First-principles data

Calculations on NaCd2InTe4 (I-42m) with PBEsol, with HSE06's band energies yield a weighted electron mobility μ(m*_DOS/me)^(3/2) of 33 cm²/(V s) and an electron mobility along the c axis of a tetragonal, trigonal or hexagonal crystal of 660 cm²/(V s).
Calculations on NaZnP (P4/nmm, tetragonal) with PBEsol, with HSE06's band energies yield a weighted electron mobility μ(m*_DOS/me)^(3/2) of 47 cm²/(V s), an electron mobility along the c axis of a tetragonal, trigonal or hexagonal crystal of 25 cm²/(V s) and a valley factor (electrons) of 2.1.
With PBEsol, with HSE06's band energies, we obtain for Bi₂OS₂ (P4/nmm, tetragonal) a weighted electron mobility μ(m*_DOS/me)^(3/2) of 350 cm²/(V s) and an electron mobility along the c axis of a tetragonal, trigonal or hexagonal crystal of 3 cm²/(V s).
With PBEsol, with HSE06's band energies, we obtain for chalcopyrite BeSiP₂ a weighted electron mobility μ(m*_DOS/me)^(3/2) of 450 cm²/(V s), a p-type weighted mobility μp(md*/m0)^(3/2) of 360 cm²/(V s), a hole mobility perpendicular to the c axis in a tetragonal, trigonal or hexagonal crystal of 320 cm²/(V s), an electron mobility along the c axis of a tetragonal, trigonal or hexagonal crystal of 540 cm²/(V s) and a μ_amb of 407.3 cm²/(V s).
With PBEsol, with HSE06's band energies, we obtain for 2H-tungsten disulphide (P6₃/mmc, hexagonal) a weighted electron mobility μ(m*_DOS/me)^(3/2) of 530 cm²/(V s) and an electron mobility along the c axis of a tetragonal, trigonal or hexagonal crystal of 240 cm²/(V s).
Calculations on LiPN₂ (I-42d, tetragonal) with PBEsol, with HSE06's band energies yield a weighted electron mobility μ(m*_DOS/me)^(3/2) of 88 cm²/(V s) and an electron mobility along the c axis of a tetragonal, trigonal or hexagonal crystal of 310 cm²/(V s).
Calculations on ordered CdSn₀.₅Ge₀.₅P₂ (I-4, tetragonal) with PBEsol, with HSE06's band energies yield a weighted electron mobility μ(m*_DOS/me)^(3/2) of 130 cm²/(V s) and an electron mobility along the c axis of a tetragonal, trigonal or hexagonal crystal of 4300 cm²/(V s).
With PBEsol, with HSE06's band energies, we obtain for ordered Sc₀.₅In₀.₅N (P-4m2, tetragonal) a weighted electron mobility μ(m*_DOS/me)^(3/2) of 120 cm²/(V s) and an electron mobility along the c axis of a tetragonal, trigonal or hexagonal crystal of 580 cm²/(V s).
Calculations on CsSH (I4/m) with PBEsol, with HSE06's band energies yield a weighted electron mobility μ(m*_DOS/me)^(3/2) of 10 cm²/(V s) and an electron mobility along the c axis of a tetragonal, trigonal or hexagonal crystal of 8 cm²/(V s).
With PBEsol, with HSE06's band energies, we obtain for MgBeSi₂P₄ (I-4, tetragonal) a weighted electron mobility μ(m*_DOS/me)^(3/2) of 170 cm²/(V s) and an electron mobility along the c axis of a tetragonal, trigonal or hexagonal crystal of 410 cm²/(V s).
Calculations on NaNbS2 (P63/mmc) with PBEsol, with HSE06's band energies yield a weighted electron mobility μ(m*_DOS/me)^(3/2) of 370 cm²/(V s) and an electron mobility along the c axis of a tetragonal, trigonal or hexagonal crystal of 160 cm²/(V s).
With PBEsol, with HSE06's band energies, we obtain for AgBSe₂ (I-42d, tetragonal) a weighted electron mobility μ(m*_DOS/me)^(3/2) of 46 cm²/(V s) and an electron mobility along the c axis of 260 cm²/(V s).